crystal	symmetry	theory	mixing enthalpy with respect to P21 RuAsS and P21 RuSbS [meV per atom]
Ru2SbAsS2	P21	GGA-PBEsol	8.389